Calculations on CdMnSeTe (Cm) (uniaxially strained by -1.5% along [100]) with SevenNet-l3i5 (machine-learned potential) yield a total energy per atom referenced to zero strain of 0.704 meV per atom and a uniaxial tensile stress (negative in compression) of -0.478 GPa.
With PBE, we obtain for HfTa₃Si₄ (Pmm2) (at p = 5 GPa) a distance from Hf to its farthest first-shell neighbor of 2.948 Å and a dilatation ΔV/V of -2.965 %.
Calculations on ZnPbS2 (P4mm) (at 4 GPa) with rev-vdW-DF2 yield a dilatation ΔV/V of -7.403 %.
With MACE-MPA-0+D3(BJ) (machine-learned potential), we obtain for BaSrMg₄Bi₄ (P3̄m1) (uniaxially strained by -1.2% along [11̄00]) a volume per atom of 32.0 A^3/atom.
With LDA, we obtain for TaSbI (P3m1) (lattice parameters set to TaAsI values) an electronic density of states near the Fermi level (within about 0.2 eV) of 0.608 states/eV per atom and an average electron speed at the Fermi level of 4.943 10⁵ m/s.
Calculations on a sheet of MgCl2 with PBEsol yield a computed minimum vertical band gap of 6.049 eV.
Experiment gives MgSiO3 (enstatite, Pbca) at ambient pressure a band gap of 8.8 eV (300 K, normal-incidence specular reflectance). Calculations on MgSiO₃ ilmenite (at p = 2.5 GPa) with r²SCAN yield a computed VBM–CBM gap of 7.26 eV.
With SevenNet-0 (machine-learned potential), we obtain for Ga3AlP4 (R3m) (+2.4% biaxial strain in the (0001) plane) a total energy per atom referenced to zero strain of 9.578 meV per atom and a half-trace of the in-plane stress tensor (compression negative) of 3.068 GPa.